{"compound": "Sr2MgGa2", "space_group": "P4/mbm", "method": "r²SCAN", "formation energy [eV per atom]": -0.32}
{"compound": "orthorhombic Zr₆MoZn₅ intermetallic", "space_group": "Cmmm, no. 65", "method": "r²SCAN", "wavelength (dip in reflectance) [nm]": 720, "reflectance (dip in reflectance) [%]": 52}
{"compound": "Mg2ScTi3S8", "space_group": "R-3m", "method": "r²SCAN", "mean spins with what they induce (Ti) [μB]": 0.99}
{"compound": "orthorhombic copper indium germanide (Cu₆InGe)", "space_group": "Pmm2, no. 25", "method": "r²SCAN", "mean Bader basin volume (Cu) [Å³]": 12.2, "mean Bader basin volume (In) [Å³]": 16.1, "mean Bader basin volume (Ge) [Å³]": 15.3}
{"compound": "orthorhombic strontium copper chromium telluride (SrCuCrTe₃)", "space_group": "Cmcm, no. 63", "method": "r2SCAN+rVV10", "elastic constant (C11) [GPa]": 99.8, "elastic constant (C12) [GPa]": 42.0, "elastic constant (C13) [GPa]": 21.4, "elastic constant (C22) [GPa]": 63.3, "elastic constant (C23) [GPa]": 27.7, "elastic constant (C33) [GPa]": 90.0}
{"compound": "monoclinic sodium zinc sulfide (Na₂ZnS₂)", "space_group": "P2₁/c, no. 14", "method": "HSE06", "calculated least direct gap [eV]": 3.47, "calculated band gap with spin-orbit coupling [eV]": 3.46}
{"compound": "tetragonal C₁₂H₃₆Cl₂P₄W", "space_group": "I4̄2m, no. 121", "method": "r2SCAN+rVV10", "mean Bader charge (W) [e]": 1.18, "mean Bader charge (C) [e]": -0.64, "mean Bader charge (P) [e]": 1.66, "mean Bader charge (H) [e]": 0.03, "mean Bader charge (Cl) [e]": -0.69}
{"compound": "monoclinic thallium lead copper fluoride (Tl₃PbCu₂F₉)", "space_group": "C2/m, no. 12", "method": "HSE06", "calculated least direct gap [eV]": 3.80, "calculated band gap with spin-orbit coupling [eV]": 3.72}
{"compound": "MgNbAu2", "space_group": "P4/mmm", "method": "r²SCAN", "volume [Å³ per atom]": 17.4}
{"compound": "NiCuGe", "space_group": "P4/nmm", "method": "r²SCAN", "remark": "elastically unstable", "elastic constant (C11) [GPa]": 182, "elastic constant (C12) [GPa]": 113, "elastic constant (C13) [GPa]": 113, "elastic constant (C33) [GPa]": 266, "elastic constant (C44) [GPa]": -9.6, "elastic constant (C66) [GPa]": 49.8}
{"compound": "monoclinic scandium rhenium silicide (Sc₃Re₂Si₄)", "space_group": "C2/c, no. 15", "method": "r²SCAN", "shear modulus [GPa]": 87.3, "Young's modulus [GPa]": 220, "Poisson ratio": 0.26, "density [g/cm³]": 7.06, "hydrostatic bulk modulus [GPa]": 150, "universal anisotropy index": 0.27}
{"compound": "orthorhombic Na₈As₂Po", "space_group": "Immm, no. 71", "method": "r2SCAN+rVV10 shifted to the HSE06 gap", "refractive index at 589 nm (along a)": 2.94, "refractive index at 589 nm (along b)": 3.05, "refractive index at 589 nm (along c)": 3.04}
{"compound": "monoclinic thallium thulium selenide (Tl₃TmSe₃)", "space_group": "P2₁/m, no. 11", "method": "r2SCAN+rVV10", "remark": "4f levels left out", "calculated band gap [eV]": 0.91}
{"compound": "monoclinic rubidium indium pyrophosphate (RbInP₂O₇)", "space_group": "P2₁/c, no. 14", "method": "r²SCAN", "electrons per atom (filled shells, P 3p)": 1.1, "band centre from the valence band top (filled shells, P 3p) [eV]": -5.03, "electrons per atom (filled shells, O 2p)": 5.0, "band centre from the valence band top (filled shells, O 2p) [eV]": -2.60}
{"compound": "CaRh2Sn2", "space_group": "I4/mmm", "method": "r²SCAN", "states at the Fermi level [per eV per atom]": 0.34}
{"compound": "rhombohedral strontium gadolinium oxide (Sr₃Gd₄O₉)", "space_group": "R3, no. 146", "method": "r²SCAN", "bulk over shear modulus": 2.51, "longitudinal sound speed [km/s]": 5.19, "transverse sound speed [km/s]": 2.65, "mean sound speed [km/s]": 2.97, "Debye temperature [K]": 346, "minimum lattice thermal conductivity [W/(m K)]": 0.89}
{"compound": "CrPt2Sn4", "space_group": "R-3m", "method": "r²SCAN", "magnetisation [T]": 0.28, "spin polarisation at Fermi level [%]": 5}
{"compound": "BiTi2Se6", "space_group": "C2/m", "method": "r2SCAN+rVV10", "field gradient Vzz (Ti) [×10²¹ V/m²]": -1.57, "field gradient's asymmetry (Ti)": 0.29, "quadrupole coupling size (Ti) [MHz]": 9.38, "highest NQR line (Ti) [MHz]": 1.99, "field gradient Vzz (Bi) [×10²¹ V/m²]": 14.4, "field gradient's asymmetry (Bi)": 0.53}
{"compound": "monoclinic beryllium manganese protactinium oxide (BeMnPaO₅)", "space_group": "C2/c, no. 15", "method": "r2SCAN+U", "volume [Å³ per atom]": 11.0}
{"compound": "orthorhombic silver zinc antimonide (AgZnSb)", "space_group": "Aem2, no. 39", "method": "r²SCAN", "shear modulus [GPa]": 20.7, "Young's modulus [GPa]": 55.6, "Poisson ratio": 0.34, "density [g/cm³]": 7.05, "hydrostatic bulk modulus [GPa]": 55.5, "universal anisotropy index": 4.5}
{"compound": "tetragonal Mg₄CuZn intermetallic", "space_group": "I422, no. 97", "method": "r²SCAN", "remark": "metallic, and in good metals electrons carry most of the heat", "electronic thermal conductivity by Wiedemann Franz at 300 K [W/(m K)]": 130, "bulk over shear modulus": 2.74, "longitudinal sound speed [km/s]": 4.98, "transverse sound speed [km/s]": 2.47, "mean sound speed [km/s]": 2.77, "Debye temperature [K]": 312, "minimum lattice thermal conductivity [W/(m K)]": 0.79}
{"compound": "C4H6O2S2", "space_group": "P-1", "method": "r2SCAN+rVV10", "formation energy [eV per atom]": -0.37}
{"compound": "orthorhombic Sc₃Hf₂Zr₃ intermetallic", "space_group": "Immm, no. 71", "method": "r²SCAN", "interband ε2 (3 eV)": 13, "interband ε2 (5 eV)": 6.0}
{"compound": "monoclinic cesium praseodymium bismuth sulfide (Cs₂PrBiS₄)", "space_group": "P2/m, no. 10", "method": "HSE06", "remark": "4f levels left out", "calculated band gap [eV]": 2.60}
{"compound": "cubic scandium ruthenium carbide (ScRu₃C)", "space_group": "Pm3̄m, no. 221", "method": "r²SCAN", "bulk modulus [GPa]": 253}
{"compound": "orthorhombic Mg₅PdIn₆ intermetallic", "space_group": "Immm, no. 71", "method": "r²SCAN", "volume [Å³ per atom]": 21.6}
{"compound": "trigonal sodium mercury chromium chloride (NaHgCrCl₆)", "space_group": "P3̄1c, no. 163", "method": "r2SCAN+U+rVV10", "formation energy [eV per atom]": -1.33}
{"compound": "monoclinic strontium gold antimonide (Sr₂AuSb₂)", "space_group": "C2/m, no. 12", "method": "r2SCAN+rVV10", "states at the Fermi level per eV per atom of its element (Sr 4d)": 0.058, "states at the Fermi level per eV per atom of its element (Au 5d)": 0.014, "states at the Fermi level per eV per atom of its element (Sb 5s)": 0.012, "states at the Fermi level per eV per atom of its element (Sb 5p)": 0.056}
{"compound": "tetragonal Sc₂Y₂Si₂O", "space_group": "I4/mmm, no. 139", "method": "r²SCAN", "electrons per atom (filled shells, O 2p)": 4.9, "band centre from the Fermi level (filled shells, O 2p) [eV]": -6.71}
{"compound": "monoclinic Y₈PdZn₂ intermetallic", "space_group": "C2/m, no. 12", "method": "r²SCAN", "mean Bader charge (Y) [e]": 1.01, "mean Bader charge (Pd) [e]": -3.03, "mean Bader charge (Zn) [e]": -2.54}
{"compound": "tetragonal Zn₄O₃S", "space_group": "I4̄2m, no. 121", "method": "r²SCAN", "electron effective mass [electron masses]": 0.19}
{"compound": "SrPd4Cu2Ga", "space_group": "R-3m", "method": "r²SCAN", "mean interband ε2 from 800 to 2500 nm": 40}